{"formula": "bare W(110)", "case": "reaction AlEt3 → AlEt2* + Et* (AlEt3 = triethylaluminium) at a full inhibitor layer of aniline (bound by aniline → C6H6N* + ½ H2; 2.0 per nm²), 1.48 nm² cell", "xc": "r2SCAN+rVV10", "remark": "not checked against measurements", "transition-state energy relative to the separated reactants [eV]": -1.70, "E_TS − E_IS, with the adsorbed state as initial state (IS) [eV]": 0.38, "transition-state destabilization by the inhibitor (positive if raised), inhibited minus uninhibited surface at their respective best sites [eV]": 1.02, "ΔE, separated reactants → adsorbed products [eV]": -2.80}
{"formula": "non-crystalline SiO₂ with 4.1 surface OH groups per square nanometer", "case": "reaction [C4H10O3P]* + Ru(chd)(CO)3 → [C4H10O3P]Ru(chd)(CO)2* + CO (Ru(chd)(CO)3 = tricarbonyl(1,3-cyclohexadiene)ruthenium) at a full inhibitor layer of butylphosphonic acid (bound by BuPO3H2 + OH* → PC4H10O3* + H2O; 3.4 per nm²), surface cell area 1.45 nm²", "xc": "rev-vdW-DF2//r2SCAN+rVV10", "remark": "not checked against measurements; from a constrained structure, not a true saddle; one patch of a glass that a learned potential made; the slab has a lower form", "transition-state energy relative to the separated reactants [eV]": 1.25, "E_TS − E_IS, with the adsorbed state as initial state (IS) [eV]": 1.93}
{"formula": "clean Ru(0001) surface", "case": "reaction RuCpEt(CO)2 → C9H9O2Ru* + H* (by C-H scission; RuCpEt(CO)2 = dicarbonyl(cyclopentadienyl)(ethyl)ruthenium) at a full inhibitor layer of acetylacetone (enol) (bound by Hacac → C5H7O2* + ½ H2; 2.5 per nm²), surface cell area 1.57 nm²", "xc": "r2SCAN+rVV10", "remark": "not checked against measurements; the inhibitors move aside, over an unknown barrier", "transition-state energy relative to the separated reactants [eV]": 0.65, "E_TS − E_IS, with the adsorbed state as initial state (IS) [eV]": 1.46, "transition-state destabilization by the inhibitor (positive if raised), inhibited minus uninhibited surface at their respective best sites [eV]": 3.69, "ΔE, separated reactants → adsorbed products [eV]": -0.01}
{"formula": "a-Si₃N₄ slab terminated by NH₂ (4.3 nm⁻²) and NH (4.3 nm⁻²)", "case": "reaction N-H* + Si2Cl6 → N-SiCl3* + SiHCl3, surface cell area 1.16 nm²", "xc": "r2SCAN+rVV10", "remark": "this method missed its lab check on barriers; a higher saddle may lie on the way; its edge-sharing tetrahedra may be unusually reactive; one patch of a glass that a learned potential made; the slab has a lower form", "transition-state energy relative to the separated reactants [eV]": -0.37}